{"formula": "MnBi₂Te₄", "sg": "P1̄", "case": "substitutional tin impurity at the bismuth site (Sn_Bi) (6-fold site), on 1 of 8 sublattice sites", "xc": "r2SCAN", "remark": "not the ground state", "net spin moment of the cell [μB]": 19, "largest spin moment on one atom [μB]": 4.523}
{"formula": "InMnVF₆", "sg": "P312", "case": "neutral manganese interstitial (Mnᵢ), 27 atoms/cell", "xc": "PBEsol", "net spin moment of the cell [μB]": 28, "largest spin moment on one atom [μB]": 4.413}
{"formula": "KNaPdSe₂", "sg": "Cmc2₁", "case": "substitutional silver impurity at the palladium site (Ag_Pd), on 1 of 6 sublattice sites", "xc": "mTASK", "net spin moment of the cell [μB]": 1, "largest spin moment on one atom [μB]": 0.196}
{"formula": "AgCu2PS4", "sg": "Pmn21", "case": "Mn substituting for Ag, 1 in 4", "xc": "BEEF-vdW", "net spin moment of the cell [μB]": 4, "largest spin moment on one atom [μB]": 3.796}
{"formula": "Co₂NiAg", "sg": "I4/mmm", "case": "substitutional lithium impurity at the silver site (Li_Ag), on 1 of 9 sublattice sites", "xc": "PBEsol", "remark": "doubtful", "net spin moment of the cell [μB]": 35.43}
{"formula": "LaCo", "sg": "P6₃/mmc", "case": "neutral antisite cobalt on the lanthanum sublattice (Co_La), 32 atoms/cell", "xc": "SOGGA", "remark": "doubtful: the cell, or its vacuum, may be too small for this result", "net spin moment of the cell [μB]": 8.525}
{"formula": "BaMnS₂O₈", "sg": "P321", "case": "neutral oxygen interstitial (Oᵢ), 36 atoms/cell", "xc": "r2SCAN+rVV10", "net spin moment of the cell [μB]": 15, "largest spin moment on one atom [μB]": 4.385}
{"formula": "Cu2MnSiS4", "sg": "Pmn21", "case": "Te substituting for S (site 2 of 3), 1 in 16", "xc": "LDA", "net spin moment of the cell [μB]": 20, "largest spin moment on one atom [μB]": 4.583}
{"formula": "FePt₃", "sg": "P4/mmm", "case": "substitutional cobalt impurity at the platinum site (Co_Pt) (site 2 of 2), on 1 of 24 sublattice sites", "xc": "PBEsol", "remark": "doubtful", "net spin moment of the cell [μB]": 2.006}
{"formula": "Mo₃VSe₄Te₄", "sg": "P3m1", "case": "substitutional sulfur impurity at the tellurium site (S_Te) (site 4 of 4), x_S = 8.33%", "xc": "r2SCAN+rVV10", "net spin moment of the cell [μB]": 2.982, "largest spin moment on one atom [μB]": 1.097}
{"formula": "Ga3Al5N7P", "sg": "P3m1", "case": "Sn substituting for Al (site 1 of 5), 1 in 15", "xc": "r2SCAN+D3(BJ)-ATM", "remark": "doubtful: the moment doesn't fit the electron count, so bands are partly filled on this k-mesh", "net spin moment of the cell [μB]": 0.521, "largest spin moment on one atom [μB]": 0.087}
{"formula": "KCN", "sg": "Pmmn", "case": "substitutional oxygen impurity at the nitrogen site (O_N), on 1 of 8 sublattice sites", "xc": "r2SCAN+D4", "net spin moment of the cell [μB]": 1, "largest spin moment on one atom [μB]": 0.193}